Calculated properties

With ωB97X-D3(BJ), we obtain for the transition state of the gas-phase ligand exchange Rh(CH2CHCH2)3 + GeH4 → RhH(CH2CHCH2)2 + GeH3CH2CHCH2 (singlet path) an unsigned imaginary frequency ν_i of 137 cm⁻¹, a length of the additional Rh-Ge bond between the two reactants of 2.65 Å, a MBO of the extra Rh–Ge bond between the two reactants of 0.40 and a sum of Hirshfeld atomic charges Σq over the fragment from reactant 1 of 0.06 e.
With DD-PBE0 on HSE06 geometries, we obtain for the Mn_Ga-V_Ga associate in wurtzite GaN (P63mc, No. 186) (charge +2, spin 5/2, about Cs symmetry, nucleus: Mn with 4 N at 1.68 to 1.87 Å, part of the defect and with the most spin) (remark: a state with opposed spins is lower; the ground state is unsure) a Voronoi atomic spin population ρ of 2.063 electrons.
With optB88-vdW//rev-vdW-DF2, we obtain for the reaction N2H4* + I* → NH2NH* + HI* on N-terminated ε-TaN(10-11) (remark: not checked against measurements) a ΔE_rxn (species adsorbed separately) of 1.06 eV.
Calculations on the aqueous cleavage of the Zn-O bond of Zn(OH)(H2O)2-OZn(OH)(H2O)2 (a cluster model of an oxide of In, Ga, Zn or Sn, such as IGZO or ITO) by two HF (3 additional explicit water molecules, 1 M preassociated etchant, incoming ligand binds to the metal first) with ωB97M-V/SMD//B3LYP-D4 (remark: this method missed its lab check; the change with temperature is unreliable; the metal has fewer neighbors than in many solids, so may react far more easily than its film; the metal may hold too few waters; ωB97M-V's barriers on metals are below measured ones; forms with a further bridge, which can be much lower, were left out) yield a ΔG‡ at 80 °C (maximum rise in G from the reactants or any prior minimum) of 39.1 kJ/mol and a log10 of the per-bond transition state theory rate in s⁻¹ at 80 °C with 1 M preformed etchant complex of 7.1.
Calculations on the Mg_Hf-Y_Hf associate in monoclinic HfO2 (P21/c, No. 14) (lowest-energy configuration for each charge state) with DD-r2SCAN (remark: the supercell may bias an open shell's anisotropy; not checked against measurements) yield an algebraically smallest eigenvalue of P_ij, the elastic dipole tensor, in the 0 charge state (positive if the crystal expands) of 4.0 eV, a P_2 (q = 0), elastic dipole tensor eigenvalue with P_1 ≤ P_2 ≤ P_3 (positive for expansion) of 8.2 eV and a largest eigenvalue of the defect force-dipole tensor at charge 0 (positive when the defect expands the lattice) of 15.2 eV.
With HSE06, we obtain for a near-interface V_O plus F for Al2O3 on As-terminated In0.5Ga0.5As(001) (depth 1.8 Å into a-Al2O3 above interface 1, the upper In0.5Ga0.5As(001) face with As termination) (remark: one site in one model; not checked against measurements) a F binding energy at fixed charge state q = 0 (free-atom reference, positive = bound) of 5.69 eV, a F binding energy at fixed charge state q = -1 (free-atom reference, positive = bound) of 6.48 eV, an E_bind(F) (relative to the isolated atom, ε_F at the VBM of In0.5Ga0.5As, positive if exothermic) of 6.24 eV, an E_b vs. free F atom (E_F = E_v + E_g/2 in In0.5Ga0.5As, > 0 if bound) of 5.98 eV and an E_bind(F) (isolated-atom reference, exothermic positive, E_F = E_CBM of In0.5Ga0.5As) of 5.77 eV.
Calculations on the reaction O-AlMeCl* + H2O2 → O-AlCl(OMe)* + H2O (oxidant's insertion; following O-H* + AlMe2Cl → O-AlMeCl* + CH4; the grafted Al is bonded to one O and two OH of the surface) on hydroxylated α-Al2O3(0001), with 15.3 bridging OH per nm² (1.37 nm² cell) with HSE06-D3(BJ)//r2SCAN+rVV10 (remark: not checked against measurements) yield an initial-state adsorption energy ΔE_ads (negative if energetically favourable) of -0.69 eV, a reaction energy from separated reactants to separated products of -4.16 eV, a relative energy of the adsorbed product state before desorption (separated reactants = 0) of -4.75 eV and an energy of desorption of the volatile reaction product of 0.59 eV.
Calculations on the etch step (*NH)3SiF + HF(g) + NH3(g) → (*NH)2SiF2 + *NH2 + NH3(g) (HF breaking the Si-N back bond, with NH3 as the proton's relay; NH in place of three of the site's O neighbours) on α-cristobalite SiO2(101) with 4.9 ≡Si-OH per nm² (one OH per surface Si bearing it) (1.63 nm² slab cell) with ωB97M-V//r2SCAN+rVV10 with a CCSD(T) cluster correction (remark: not checked against measurements) yield a reaction energy from the separated reactants to the separated products of -0.48 eV, a reaction energy with products still adsorbed, relative to the separated reactants of -1.02 eV and an energy to desorb the gaseous product of 0.54 eV.
Calculations on vanadium (V, which isn't a vacancy) on W's site in WO3 (P21/c) with r2SCAN with HSE06 band edges (remark: less sure for a partly filled d or f shell; the host's gap is unsure; this method missed its lab check) yield an E(+3/+2) - E_VBM of 0.76 eV and an E_CBM - E(+3/+2) of 2.34 eV.
Calculations on CH2NCH on the Si-terminated IrSi(011) surface (axes b < a < c) with a precoverage of 7.6 Si per nm² (slab cell with a surface area of 1.57 nm²) with rev-vdW-DF2 (remark: this method missed its lab check on clean surfaces) yield a reaction energy to form it from the gases CH4, NH3 and H2 of 1.50 eV and an adsorption energy penalty vs. the clean surface (positive = weaker binding) of -1.05 eV.
With HSE06, we obtain for Li on Ga's site next to interstitial H in beta-Ga2O3 (C2/m) (on the Ga site with 4 O neighbours at a mean 1.84 Å, net spin 2 μB at charge +1 and 1 μB at charge 0) (remark: such values missed their lab check) a reorganisation energy λ for q = +1, starting at the q = 0 equilibrium geometry of 1.12 eV, a dimensionless Huang–Rhys coupling constant S for the defect relaxing in charge state +1 from its charge 0 geometry of 26, an effective phonon energy at charge +1, +1/0 configuration coordinate of 37 meV, a reorganisation energy λ for q = 0, starting at the q = +1 equilibrium geometry of 1.26 eV, a dimensionless Huang–Rhys coupling constant S for the defect relaxing in charge state 0 from its charge +1 geometry of 27 and an effective phonon energy at charge 0, +1/0 configuration coordinate of 42 meV.
Calculations on the SiHCH2CHCH2* fragmentation step giving CH2CHCH2* + SiH* on a CoSi2(110) slab with an Co/Si mixed termination with RPBE//rev-vdW-DF2 (remark: not checked against measurements; the surface itself rearranges) yield a ΔE_rxn (species adsorbed separately) of -0.09 eV.
Calculations on gaseous CoCp(C2H4)2 (name: (cyclopentadienyl)bis(ethylene)cobalt) with G0W0@ωB97X-D3(BJ)//ωB97X-D3(BJ) (remark: not checked against measurements) yield a BE of occupied level 13 (levels counted from the highest, degeneracies grouped) of 13.9 eV, a BE of occupied level 14 (levels counted from the highest, degeneracies grouped) of 14.1 eV, a BE of occupied level 15 (levels counted from the highest, degeneracies grouped) of 14.3 eV, a BE of occupied level 16 (levels counted from the highest, degeneracies grouped) of 15.0 eV, a BE of occupied level 17 (levels counted from the highest, degeneracies grouped) of 16.0 eV and a BE of occupied level 18 (levels counted from the highest, degeneracies grouped) of 17.6 eV.
Calculations on the reaction CH3C(CH2)CH3* → CH3C(CH)CH3* + H* on Si-terminated Mo5Si3(110) with rev-vdW-DF2 yield a d_TS(C-H), breaking bond of 1.67 Å, a magnitude of the TS imaginary frequency with the slab atoms held fixed of 999 cm⁻¹, a net QTAIM charge on the adsorbate in the transition state of -1.50 e and a ZPE difference between transition state and initial state of -0.16 eV.
Calculations on zinc blende ZnO doped with Ge on 2.08% of cation sites, charge-compensated by cation vacancies on 2.08% of cation sites (unstressed, disorder represented by a single Zn46GeO48 quasirandom cell) with HSE06 on r2SCAN+rVV10 geometries (remark: this method missed its lab check) yield a calculated energy band gap (counting any defect levels) of 2.22 eV.
With HSE06, we obtain for a Si atom (bonded to 3 O at 1.61 to 1.63 Å and 1 Si at 2.32 Å; bonded to the added O; 1.3 Å into the amorphous SiO2 from the interface) at a Si dangling bond (backed by two O and one Si) with added OH (charge 0; 1.6 Å into the amorphous SiO2 from the interface) in a stack of SiO2 on (110) silicon (remark: one small model of the interface) a ground-state Si partial charge from intrinsic atomic orbitals of 1.50 e.
Calculations on an In atom (bonded to 5 O; to 6 O without the defect; 3.45 Å from the defect) at interstitial H (charge -1; as a hydroxyl; nearest metals Zn at 2.5 Å, In at 2.8 Å, In at 3.0 Å, In at 3.1 Å and Zn at 3.2 Å) in amorphous InGaZnO_x (In/Ga/Zn molar ratio 2/1/2) with r2SCAN (remark: not checked against measurements; a learned potential made the glass; metals trap two of the electrons, and in HSE06 such forms are almost never as stable as charge +1; without the cell's charged background, about 0.2 eV higher per unit of positive charge; with the core hole its sign may differ) yield an initial-state contribution to the In 1s binding energy shift from the average over In atoms in the defect-free film of -0.42 eV and an In 1s binding energy shift in the initial-state approximation, relative to the same atom without the defect of 0.12 eV.
Calculations on a Ga atom (bonded to 5 O at 1.88 to 2.04 Å) in amorphous In-Ga oxide (In:Ga = 3:1) (defect-free, quenched sample 8) with r2SCAN (remark: such values missed their lab check; a learned potential made the glass) yield a C_Q(⁷¹Ga) of 18.2 MHz and an electric field gradient asymmetry parameter of 0.53.
Calculations on gaseous Mo(NH3) (name: amminemolybdenum) with ωB97M-V//ωB97X-D3(BJ) (remark: not checked against measurements; a ground state's spin is unsure) yield an EA (adiabatic, anion made up of loosely associated fragments) of 0.61 eV.
With RPBE at r2SCAN's lattice, we obtain for the O_As-Si_As associate in zinc blende GaAs (charge 0, Cs symmetry, local vibrational mode: the 3rd highest of 6) a harmonic wavenumber for a supercell of 64 lattice sites with single-k-point sampling of 380 cm⁻¹.
Calculations on the band of the antisymmetric C-H stretch of CH3 bonded to Si (6 modes per cell) at the reacting site after the step SiHMe3 → SiMe3* + H* on bare Ir(111) (1.0 nm² cell) with PBEsol (remark: not checked against measurements; the product may have lower forms) yield an out-of-plane IR intensity per cell of 18 km/mol.
Calculations on the etch step (*Si)SiF3 + HCl(g) → *SiH + SiClF3(g) (HCl breaking the last Si-Si back bond; once the site has reacted with 2 HF) on H-terminated Si(110) (one H per surface Si atom) (A_cell = 1.25 nm²) with r2SCAN+rVV10 (remark: its k-points omit Γ, so the gap may be too wide; may include the relief of strain in an etched pit) yield a top of the slab's occupied states relative to vacuum at the end of the step, with any evolved gas removed of -5.35 eV and a lowest unoccupied energy level of the slab relative to vacuum after the reaction step and removal of any gaseous product of -3.23 eV.
Calculations on an O atom (neighbours Ga at 1.85 Å (which has 4 O), Ga at 1.89 Å (4 O), Zn at 2.13 Å (2 O), Zn at 2.20 Å (5 O); 3.36 Å from the defect) at an O vacancy holding one H (charge -1; as H on metal; the missing O was bonded to 1 Ga and 3 Zn; nearest metals Zn at 1.6 Å, Zn at 2.2 Å, Zn at 2.2 Å, Ga at 2.3 Å and Zn at 3.3 Å) in amorphous Ga-Zn-O with Ga:Zn = 1:5 with r2SCAN (remark: not checked against measurements; a learned potential made the glass; it may ionize in a larger cell; metals trap two of the electrons, and in HSE06 such forms are almost never as stable as charge +1; without the cell's charged background, about 0.2 eV higher per unit of positive charge; with the core hole its sign may differ) yield an initial-state contribution to the O 1s binding energy shift from the average over O atoms in the defect-free film of -0.01 eV and an O 1s binding energy shift in the initial-state approximation, relative to the same atom without the defect of -0.78 eV.
Calculations on a Zn atom (bonded to 4 O; 3.95 Å from the defect) at an O vacancy with one H 3.7 Å away (charge -1; as H on metal; the missing O was bonded to 1 In, 1 Ga and 1 Zn; the metals nearest to the vacant site are In at 2.2 Å, In at 2.6 Å, Ga at 3.3 Å, Zn at 3.6 Å and Ga at 3.8 Å) in amorphous InGaZnO_x (In/Ga/Zn molar ratio 2/1/1) with HSE06 on r2SCAN geometries (remark: such values missed their lab check; a learned potential made the glass; it may ionize in a larger cell; metals trap two of the electrons, and in HSE06 such forms are almost never as stable as charge +1; includes a lasting rearrangement of the glass) yield a ⁶⁷Zn NMR quadrupolar coupling parameter C_Q of 28.7 MHz.
Calculations on the clean RuAl(110) surface with an adsorbed Al_2 cluster (most favorable adsorption geometry found, cluster unreacted with the surface) with r2SCAN+rVV10 (remark: this method missed its lab check; the program warned about an electronic state; the slab's magnetism may be an artefact) yield a binding energy per atom relative to isolated adatoms (positive = bound) of 0.04 eV, a binding energy of one atom to the rest of the adsorbed cluster, relative to an isolated adatom (positive if bound) of 0.07 eV, an energy per metal atom referenced to the bulk phase of the metal of -0.83 eV and an average binding energy per atom of the supported cluster, free-atom reference (positive = bound) of 4.57 eV.
Calculations on a Si3≡Si• dangling bond near the Al2O3/Si(001) interface (0.5 Å into the Si from interface 2, the lower (001) face of Si against Al2O3, total charge 0, reaction: Si-H + HF → Si-F + H2) with r2SCAN (remark: one path at one site in one model; only H's modes are counted; not checked against measurements) yield a ZPE correction to the forward barrier (H) of -0.098 eV, a forward-barrier shift from zero-point motion with deuterium of -0.069 eV, a zero-point shift of the backward barrier, protium of -0.022 eV, a ΔZPE of the reverse barrier with deuterium of -0.015 eV, a ZPE correction to the reaction energy (H) of -0.076 eV and a reaction ZPE change, products minus reactants, with D of -0.054 eV.
With HSE06 on r2SCAN geometries, we obtain for crystalline AlSb (F-43m) containing 6.25 Si_Sb impurities per hundred Sb sites (1.1×10²¹ cm⁻³) (non-SOC calculation, ordered array of charge-neutral dopants, undoped r2SCAN+rVV10 cell parameters) (remark: not checked against measurements) a v_doped/v_undoped (band velocity at the Fermi surface, supercell folding corrected) of 1, a spectral weight of the unfolded band at the Fermi surface of 97 %, a site-projected band weight on Si (Fermi surface) of 4.2 % and a site-projected band weight at the Fermi surface (replaced atom, before doping) of 5.4 %.
With HSE06, we obtain for the B_Si-Si_N associate in beta-Si3N4 (charge +1, spin 1/2, on the N site with 3 Si at a mean 1.73 Å, about C1 symmetry, nucleus: N with 1 B at 1.51 Å and 2 Si at 1.74 to 1.75 Å, 2.78 Å from the atom with the most spin) a p-projected spin magnetization within the atom's PAW sphere of 0.081 electrons.
With LAK with a full core hole on r2SCAN geometries, we obtain for an O atom (neighbours Ga at 1.84 Å (which has 4 O), In at 2.19 Å (5 O), In at 2.44 Å (5 O), In at 2.44 Å (6 O); 2.33 Å from the defect) at an O vacancy (charge 0; the missing O was bonded to 2 In and 2 Ga; nearest metals Ga at 1.6 Å, In at 2.1 Å, Ga at 2.2 Å, In at 2.4 Å and Ga at 3.4 Å) in amorphous In-Ga-O with In:Ga = 2:1 (broadening of 1 eV, energy axis shifted so the ZnO peak matches experiment) (remark: not checked against measurements; a learned potential made the glass; the structure isn't a minimum in HSE06) an O K-edge XAS peak cross-section (1st of 3 peaks) of 0.90 Mb, a maximum cross-section σ_max of O K-edge absorption peak 2 of 3 of 0.83 Mb and an absolute height of the 3rd of 3 oxygen K-edge absorption peaks of 0.41 Mb.
Calculations on N_i in rock salt PbS with DD-RSH-CAM yield a nearest-neighbor N-S distance (charge state 0) of 1.63 Å and a nearest-neighbor N-S distance (charge state -1) of 1.68 Å.
With binary-encounter-Bethe (BEB) theory on G0W0 levels//ωB97X-D3(BJ), we obtain for gaseous SiOF (name: fluorooxosilicon) (remark: not checked against measurements) an electron-impact total ionization cross section (TICS) at 12 eV of 0.0425 Å², an electron-impact total ionization cross section (TICS) at 15 eV of 0.515 Å², an electron-impact total ionization cross section (TICS) at 20 eV of 1.55 Å², an electron-impact total ionization cross section (TICS) at 30 eV of 3.26 Å², an electron-impact total ionization cross section (TICS) at 50 eV of 4.88 Å² and an electron-impact total ionization cross section (TICS) at 70 eV of 5.41 Å².
With RPBE at r2SCAN's lattice, we obtain for the V_O-H_i associate in zircon (ZrSiO4) (defect charge -3, C1 point symmetry) a bond length r(H–Si) in the defect centre of 1.764 Å.